Ge2SiP4 (space group No. 58) was studied in r2SCAN+rVV10, where its volume equals 22 Å³ per atom. Within r2SCAN meta-GGA, MgAl2(AsO4)2(OH)2·8H2O (space group No. 2) is found to have a density of 2.55 g/cm³, an energy above competing phases of -1 meV/atom and a cohesive energy of 4.13 eV/atom. As measured, MgAl2(AsO4)2(OH)2·8H2O (P-1) has a density of 2.46 g/cm³ (maghrebite, triclinic, X-ray density from cell). Zn7Mo6O24 (space group No. 2) was studied in r2SCAN+U, where its volume equals 14 Å³ per atom. 2H-BaMnO3 (space group No. 194) was studied in r2SCAN+U, where its bulk modulus equals 92 GPa.